Calculated properties

Crystal & System & Theory & Remark & Result \\
\hline
(110)-oriented silicon terminated with one hydrogen per topmost surface atom & reaction SiH3Me → SiH2Me* + H* (opening one of the surface's Si-Si bonds; SiH3Me = methylsilane), 1.25 nm² cell & optB88-vdW//r²SCAN+rVV10 & not checked against measurements & ΔE, separated reactants → adsorbed products 0.79 eV \\
amorphous SiO2 with 2.1 OSiMe3 and 2.1 OH per nm² & O atom (in O4Ru; bonded to Ru, and to C of the surface) of reacted RuO4 (turned into CH3O4Ru (with CH3 from the slab, on Si)), coverage 0.69 per nm² & HSE06 ΔSCF on r²SCAN+rVV10 geometries & not checked against measurements; one small patch, and a learned potential made the glass; the surface is metastable, as it has a lower form; other products may be lower & O 1s binding energy shift relative to O bonded to Ru in gas-phase RuO4 -2.40 eV \\
V_O + 2 F near the a-SiO2/a-InGaZnO4 interface & 0.3 Å into the amorphous SiO2 from interface 1 & HISS & one site in one model; shallow levels aren't counted & thermodynamically stable charge state with EF at the valence band maximum of amorphous InGaZnO4 2 e; q(EF = E_CBM), a-InGaZnO4 0.00 e \\
bare cubic TaN(100), distorted & MoF6 adsorbed, 1.54 nm² cell, gas at 10 Pa & transition-state theory on rev-vdW-DF2//r²SCAN+rVV10 & not checked against measurements; a structure isn't fully relaxed; its electronic state is in doubt; the ideal slab's distortion is peculiar to this cell & log10 of the fractional coverage of physisorbed or chemisorbed intact molecules in equilibrium with the gas at 250 °C, not counting reactions 0.0 \\
amorphous SiOCN with 11 at.% H (Si40O40N18C10H14 model) & reaction Si-O + HF → Si-F + H-O of one molecule with one Si-O bond, at one 1.63 Å bond picked for a low transition state, with the attacked Si bonded to 4 O, and the leaving O to 2 Si at an angle of 144° to the bond & r²SCAN+rVV10 & the glass is a bond-switching model & zero-point energy correction to the pre-reaction complex energy (relative to the free gas and the empty glass) 0.07 eV; zero-point energy (ZPE) contribution to the transition state energy, referenced to the isolated molecule and the empty glass -0.01 eV; reaction-energy zero-point correction ΔZPE (free gas and pristine glass as reference) 0.11 eV \\
gas-phase reaction VCl3(hmds) → VCl3 + hmds & hmds: bis(trimethylsilyl)amido & PBE0-D3(BJ) & - & V-N bond length to the leaving ligand in the reactant 1.784 Å; total Wiberg-Mayer bond index to the leaving ligand 1.25; relaxed force constant of the bond that breaks 367 N/m; Q_Bader(L), L = leaving ligand, reactant geometry -0.25 e; electronic dissociation energy to frozen fragments 372 kJ/mol \\
surface obtained from fluorinated wurtzite ZnO(0001) (bridging F density 5.6 nm⁻²) by substituting 2 F per O at a density of 5.5 O nm⁻² & 1.08 nm² cell & r²SCAN+rVV10 & the polar slab has an unscreened field & Q_Bader (mean, before modification) of surface Zn that ends up bonded to 1 added F 1.29 e; avg. Bader partial charge, surface Zn carrying 1 added F, after modification 1.32 e; mean d(Zn–O) of intact back bonds, pre-modification, surface Zn receiving 1 added F 1.971 Å; mean Zn–O back-bond length after modification, intact back bonds of surface Zn bonded to 1 added F 1.946 Å \\
TaHF3⁺ + F + 2e⁻ channel in electron ionization of gaseous TaHF4 & - & PBE0-D3(BJ)//ωB97X-D3(BJ) & not checked against measurements & thermodynamic threshold energy at 0 K 13.59 eV \\
amorphous InGaZnO4 (a-InGaZnO4) & O atom (neighbours Ga at 1.89 Å (which has 5 O), In at 2.04 Å (4 O), In at 2.25 Å (6 O); 4.06 Å from the defect) at an O vacancy holding one H (charge 0; as H on metal; the missing O was bonded to 1 In and 3 Zn; nearest metals Zn at 1.7 Å, Zn at 1.9 Å, Zn at 2.6 Å, In at 2.7 Å and Ga at 3.2 Å) & HSE06 on r²SCAN geometries & not checked against measurements; a learned potential made the glass; this form is never the stable one in HSE06 & A_iso(¹⁷O) -49.5 MHz; principal ¹⁷O hyperfine coupling constant of smallest magnitude -25.0 MHz; principal value of A(¹⁷O) with the second-largest magnitude -25.3 MHz; ¹⁷O HFC tensor principal value of greatest magnitude -98.1 MHz \\
gas-phase reaction SiF3CH3 → CH3F + SiF2 & - & rev-vdW-DF2//PBE0-D3(BJ) & not checked against measurements & heat of reaction, ΔH, at 298 K 371.6 kJ/mol \\
aqueous conversion of [CuF(OH)(H2O)3] (square pyramidal, doublet) to [CuF(OH)(H2O)2] (square planar, doublet) & balanced by liquid water & LC-ωPBE-D3(BJ)/SMD//B3LYP-D4 with no outer waters & not checked against measurements & standard Gibbs energy difference (products − reactants) at 25 °C -5.2 kJ/mol \\
gas-phase dissociative electron attachment e⁻ + YCl2(NHMe) → YCl(NHMe) + Cl⁻ & - & r²SCAN-D4//ωB97X-D3(BJ) & not checked against measurements & thermodynamic threshold energy at 0 K 1.83 eV \\
cation-deficient wurtzite AlN with 4.17% of cation sites vacant to compensate O on 12.5% of anion sites & stress-free, Al46N42O6 cell & r²SCAN+rVV10 & - & ε⊥^S (static, E ⊥ c) 7.36; static k value along c at fixed strain 9.51 \\
the gas-phase dissociative ionization e⁻ + TeOF2 → TeOF⁺ + F + 2 e⁻ & - & CCSD(T)//ωB97X-D3(BJ) & not checked against measurements & thermodynamic threshold energy at 0 K 13.46 eV \\
a-In–Ga–Zn–O with cation ratio In:Ga:Zn = 2:2:1 & O atom (neighbours In at 2.09 Å (which has 5 O), In at 2.11 Å (5 O), Ga at 2.14 Å (5 O), In at 2.19 Å (6 O); 3.52 Å from the defect) at interstitial H (charge -1; as H on metal; nearest metals In at 1.9 Å, In at 2.0 Å, Zn at 2.5 Å, Ga at 2.7 Å and Zn at 3.1 Å) & HSE06 ΔSCF on r²SCAN geometries & not checked against measurements; a learned potential made the glass; usually not the lowest form at this charge; includes a lasting rearrangement of the glass; without the cell's charged background, about 0.2 eV higher per unit of positive charge & core-electron binding energy shift ΔCEBE of O 1s from the O mean in the defect-free film 0.07 eV \\
P21/c HfO2 with 6.25% of the cations replaced by Eu, charge-balanced by O vacancies at 1.56% site concentration & stress-free, one quasi-random Hf30Eu2O63 cell & PBEsol & not checked against measurements & shortest axis of the pseudocubic unit cell 5.140 Å; middle pseudocubic lattice parameter 5.189 Å; longest cell edge in the pseudocubic setting 5.305 Å \\
gaseous TeCl(SH)⁺ & doublet, cation of: chloro(sulfanyl)tellurium & ωB97X-D3(BJ) & - & harmonic frequency 1 of 6 (lowest to highest) 140 cm⁻¹; harmonic frequency 2 of 6 (lowest to highest) 217 cm⁻¹; harmonic frequency 3 of 6 (lowest to highest) 433 cm⁻¹; harmonic frequency 4 of 6 (lowest to highest) 448 cm⁻¹; harmonic frequency 5 of 6 (lowest to highest) 819 cm⁻¹; harmonic frequency 6 of 6 (lowest to highest) 2698 cm⁻¹ \\
HfCp(NMe2)3 adsorbed on fluorinated monoclinic HfO2(001), with 7.6 bridging F per nm² & coverage 0.95 per nm², intact & r²SCAN+rVV10 & not checked against measurements; one of several forms of this termination; the surface is metastable, as it has a lower form & adsorption energy E_ads (negative = exothermic) -2.31 eV \\
amorphous In-Ga-Zn oxide (In:Ga:Zn = 3:1:1) & In atom (with a share of the trapped electrons; neighbours O at 2.12, 2.12, 2.32 and 2.50 Å; nearest metal Ga at 2.71 Å; 1.69 Å from the defect) at an O vacancy (charge 0; the missing O was bonded to 3 In and 1 Ga; nearest metals In at 1.7 Å, Ga at 1.7 Å, In at 2.6 Å, In at 2.8 Å and In at 3.5 Å) & HSE06 on r²SCAN geometries & such values missed their lab check, which had only other elements; a learned potential made the glass; the sign means little, as η is near 1 & C_Q(¹¹⁵In) 279 MHz; EFG asymmetry parameter η 0.90 \\
gaseous ZrCl4(CO) & name: carbonyltetrachlorozirconium & ωB97M-V//ωB97X-D3(BJ) & - & Zr 4d component of the MO hosting the attached electron after geometry relaxation of the anion 43 %; C 2p component of the MO hosting the attached electron after geometry relaxation of the anion 22 %; Cl 3p component of the MO hosting the attached electron after geometry relaxation of the anion 14 %; O 2p component of the MO hosting the attached electron after geometry relaxation of the anion 13 %; share of the attached electron's orbital in the relaxed anion not accounted for by the isolated atoms' occupied shells 8 %; RMS orbital radius of the additional electron in the relaxed negative ion 1.9 Å \\
dissociation of [WO2(C6H6O7)(OH)]⁻ into [WO2(C6H5O7)(OH)]²⁻ and H⁺ in water & ligand, in any protonation state: citrate & r²SCAN-D4/SMD//B3LYP-D4 with no outer waters and a literature proton hydration energy & the same calculation in ωB97M-V/SMD missed its lab check; the method's mean absolute error on like measurements is 4.0 log units & acid dissociation constant (pKa) at 25 °C -0.5 \\
fluorine substituting for oxygen in amorphous indium gallium oxide with In:Ga = 1:1 & at an O site originally bonded to Ga at 1.83 Å, In at 2.11 Å, In at 2.16 Å, Fermi level at the conduction band minimum, against ½F2 and ½O2 & HSE06 & a learned potential made the glass; not checked against measurements; one site in one model & ΔEf (charge +1) -0.52 eV \\
O interstitial in amorphous In-Ga-O (In:Ga = 2:1) & at a site where it rests at charge 0 as a peroxide ion, with O bonded to Ga at 1.98 Å, In at 2.26 Å, and O bonded to In at 2.22 Å, In at 2.24 Å & DD-PBE0 & a learned potential made the glass; not checked against measurements, and a related check on crystals missed; a single hole may be bound too weakly; one site in one model & effective correlation energy U_eff -0.85 eV \\
a-Al2O3 with an OH site density of 7.2 sites/nm² & Mo(CO)6 adsorbed on a full inhibitor layer of CF3COOH (bound by CF3COOH + OH* → C2O2F3* + H2O; 3.6 per nm²), less one molecule per cell,, 1.11 nm² cell & r²SCAN+rVV10 & not checked against measurements; one patch of a glass that a learned potential made; the slab has a lower form & E_ads of the molecule (negative = bound) -1.06 eV \\